Computed values

We ran r2SCAN+SOC on NbTi2Mg (#123) and found that its formation energy per atom is 0.1 eV per atom.
When the (100) facet of Pd2CeSi2 (#139) (8.3 Å film) is calculated with DFT (PBEsol) (remark: doubtful), the density of states N(E) averaged over approximately EF ± 0.2 eV is 1.850 states/eV per atom.
We ran hybrid DFT (HSE06) on Si_In (13-fold site) in Sn6GaIn8 (#148) (1 in 16) and found that its substitution energy E_sub is 0.9 eV.
When NiIr2Ti3Si3 (#189) is calculated with DFT (r2SCAN), the bulk modulus K is 209 GPa.
We ran hybrid DFT (HSE06) on the (110) facet of B2 TcV (4.2 Å film) and found that its density of states N(E) averaged over approximately EF ± 0.2 eV is 0.588 states/eV per atom.
We ran PET-OMat-S (machine-learned potential) on VSc3O6 (#146) and found that its aggregate shear-wave velocity VS is 4.251 km s⁻¹ and its Debye temperature ΘD from the average sound velocity is 625.4 K.
We ran DFT (r2SCAN) on Ni3Ru4Ir (#10) and found that its density of states N(E) averaged over approximately EF ± 0.4 eV is 1.248 states/eV per atom.
We ran DFT (PBEsol) on the (10-10) facet of InCuPd2Sc4 (#166) (4.1 Å film) and found that its density of states N(E) averaged over approximately EF ± 0.2 eV is 1.117 states/eV per atom.
When the (001) facet of PtU (#63) (9.9 Å film) is calculated with DFT (PBEsol), the calculated band-gap energy is 0.0 eV. Experimentally, bulk PtU (phase not stated) has a band gap of 0 eV (a metal, no gap).
We ran HISS on Li2PtH6 (Fm-3m) and found that its calculated widest gap in the density of states around EF is 4.433 eV and its calculated occupied-unoccupied gap is 4.433 eV.
We ran DFT (PBEsol) on Ru_Co in CoIr3 (#187) (1 in 9) and found that its density of states N(E) averaged over approximately EF ± 0.4 eV is 1.168 states/eV per atom, its spin polarization near the Fermi level is 0.98 %, its net spin magnetisation per cell is 14.04 μ_B and its largest local magnetic moment (spin contribution) is 1.683 μ_B.
We ran HSE12 on ordered PbSn2S1.5Se1.5 (#164) and found that its calculated band-gap energy is 0.2 eV.
We ran DFT (PBEsol) on Sr substituting for Ca in CaTiF6 (C2/m) (1 in 4) and found that its substitution energy E_sub is 0.1 eV.
When a neutral Li vacancy (4-fold site) in Li2Cd2PSb (R3m) (24-atom cell) is calculated with DFT (r2SCAN), the mean outward displacement of first-shell atoms from the defect site is -0.008 Å and the greatest distance moved by any host atom is 0.111 Å.
When the (010) facet of CdAuKS2 (#13) (16.0 Å film) is calculated with DFT (PBEsol), the ionization potential is 4.9 eV.
When the (10-10) surface of Sc2Zr3N4 (P-3m1) (5.6 Å film) is calculated with hybrid DFT (HSE06) (remark: doubtful: it includes the strain energy of another functional's geometry), the surface energy per unit area is 2.6 J m⁻².
When the (100) facet of Ni2PdFe2 (#127) (13.5 Å film) is calculated with DFT (PBEsol), the work function φ is 4.5 eV.
We ran r2SCAN+D3(BJ) on the (100) facet of Pd2PtHf (#139) (7.9 Å film) and found that its density of states N(E) averaged over approximately EF ± 0.2 eV is 0.279 states/eV per atom.
We ran hybrid DFT (HSE06) on As_Cu in anti-ReO3 copper(I) nitride (16.7% As) and found that its calculated occupied-unoccupied gap is 0.000 eV.
We ran HISS on Pt_Ru (next to 5 Ni, 3 Ru and 6 Si) in NiRuSi (#156) (16.7% Pt) and found that its density of states N(E) averaged over approximately EF ± 0.4 eV is 0.330 states/eV per atom.
We ran PET-OMat-S (machine-learned potential) on the (10-10) facet of PtPdSb2 (#164) (3.6 Å film) and found that its surface energy per unit area is 0.6 J m⁻².
When Sn6Cu5Co (#148) is calculated with DFT (r2SCAN), the unit-cell parameter a is 7.074 Å and the lattice parameter c is 15.13 Å.
When a (100) surface slab of LaVO3 (lanthanum vanadite) (about 8 Å thick) is calculated with DFT (PBEsol) (remark: not the ground state), the density of states N(E) averaged over approximately EF ± 0.2 eV is 0.502 states/eV per atom, the spin polarization near the Fermi level is 99.25 % and the largest local magnetic moment (spin contribution) is 1.493 μ_B.
When the (001) facet of Bi2Te2Se (#11) (11.9 Å film) is calculated with SG4, the ionization potential is 4.1 eV.
When V_Zn^{0} (5-fold site) in ordered BaMg0.5Zn1.5Ga2 (#115) (30-atom cell) is calculated with DFT (r2SCAN), the density of states N(E) averaged over approximately EF ± 0.4 eV is 0.501 states/eV per atom.
When Mo2W5Nb (#139) is calculated with optPBE-vdW, the density of states N(E) averaged over approximately EF ± 0.4 eV is 0.470 states/eV per atom.
We ran hybrid DFT (HSE06) on Al2GaCuRh2Hf3 (#38) (remark: doubtful: it includes the strain energy of another functional's geometry) and found that its formation energy per atom is -0.8 eV per atom.
When Bi_Se in Pt3Nb2S8Se2 (#164) (1 in 6) is calculated with rVV10, the substitution energy E_sub is 0.6 eV.
When ReMo2TaSe8 (#25) is calculated with r2SCAN+rVV10, the density of states N(E) averaged over approximately EF ± 0.4 eV is 0.387 states/eV per atom, the spin polarization near the Fermi level is 5.19 % and the largest local magnetic moment (spin contribution) is 0.309 μ_B.
When N_O in ZrHf3O (#221) (1 in 8) is calculated with DFT (PBEsol), the substitution energy E_sub is 1.5 eV.
When Cu4PbBaO4 (#119) is calculated with DFT (PBEsol), the V/N is 15 Å3/atom.
We ran HSE12s on NbMo3WAl (Cm) and found that its calculated band-gap energy is 0.0 eV.